Calculated properties

1L-GaGeTe/1L-GaSe was studied in r2SCAN+rVV10 with HSE06 band edges (remark: this method failed a lab check: barrier for holes), where its VBO (GaSe relative to GaGeTe) equals -1.05 eV.
Within r2SCAN+rVV10 with HSE06 band edges, 1L-ZrSSe/1L-MoTe2 (remark: unreliable, as it has next to no gap; this method failed a lab check: barrier for holes) is found to have a VBO (MoTe2 relative to ZrSSe) of 1.10 eV.
HfS2 on PtO2 was studied in r2SCAN+rVV10 with HSE06 band edges (remark: this method failed a lab check: barrier for holes), where its VBO (PtO2 relative to HfS2) equals -1.31 eV.
PtTeSe on PtTe2 was studied in r2SCAN+rVV10 with HSE06 band edges (remark: unreliable, as it has next to no gap; this method failed a lab check: barrier for holes), where its VBO (PtTe2 relative to PtTeSe) equals 0.802 eV.
Within r2SCAN+rVV10 with HSE06 band edges, MoSTe on PdSe2 (remark: this method failed a lab check: barrier for holes) is found to have a VBO (PdSe2 relative to MoSTe) of -1.11 eV.
Within r2SCAN+rVV10 with HSE06 band edges, 1L-InSe/1L-ZnPS3 (remark: this method failed a lab check: barrier for holes) is found to have a VBO (ZnPS3 relative to InSe) of -0.305 eV.
Within r2SCAN+rVV10 with HSE06 band edges, 1L-CdI2/1L-HfSSe (remark: this method failed a lab check: barrier for holes) is found to have a VBO (HfSSe relative to CdI2) of 0.481 eV.
1L-MoO3/1L-PdS2 was studied in r2SCAN+rVV10 with HSE06 band edges (remark: unreliable, as it has next to no gap; this method failed a lab check: barrier for holes), where its VBO (PdS2 relative to MoO3) equals 2.17 eV.
1L-HfNI/1L-BiITe was studied in r2SCAN+rVV10 with HSE06 band edges (remark: this method failed a lab check: barrier for holes), where its VBO (BiITe relative to HfNI) equals -0.541 eV.
Within r2SCAN+rVV10 with HSE06 band edges, 1L-BiClTe/1L-PtSe2 (remark: this method failed a lab check: barrier for holes) is found to have a VBO (PtSe2 relative to BiClTe) of 0.165 eV.
1L-Sb2Te2Se/1L-MoSi2N4 was studied in r2SCAN+rVV10 with HSE06 band edges (remark: this method failed a lab check: barrier for holes), where its VBO (MoSi2N4 relative to Sb2Te2Se) equals -0.816 eV.
Within r2SCAN+rVV10 with HSE06 band edges, 1L-ZrSSe/1L-WS2 (remark: this method failed a lab check: barrier for holes) is found to have a VBO (WS2 relative to ZrSSe) of 0.442 eV.
1L-SnSe2/1L-TeO2 was studied in r2SCAN+rVV10 with HSE06 band edges (remark: this method failed a lab check: barrier for holes), where its VBO (TeO2 relative to SnSe2) equals -0.133 eV.
Within r2SCAN+rVV10 with HSE06 band edges, ZrSSe on Mo0.5W0.5Te2 (remark: unreliable, as it has next to no gap; this method failed a lab check: barrier for holes) is found to have a VBO (Mo0.5W0.5Te2 relative to ZrSSe) of 1.24 eV.
Within r2SCAN+rVV10 with HSE06 band edges, 1L-SnSe2/1L-WSi2N4 (remark: unreliable, as it has next to no gap; this method failed a lab check: barrier for holes) is found to have a VBO (WSi2N4 relative to SnSe2) of 0.788 eV.
TiNBr on GaSe was studied in r2SCAN+rVV10 with HSE06 band edges (remark: this method failed a lab check: barrier for holes), where its VBO (GaSe relative to TiNBr) equals 0.597 eV.
Within r2SCAN+rVV10 with HSE06 band edges, WSTe on GaS (remark: this method failed a lab check: barrier for holes) is found to have a VBO (GaS relative to WSTe) of -2.20 eV.
1L-PtSTe/1L-WSSe was studied in r2SCAN+rVV10 with HSE06 band edges (remark: this method failed a lab check: barrier for holes), where its VBO (WSSe relative to PtSTe) equals -0.244 eV.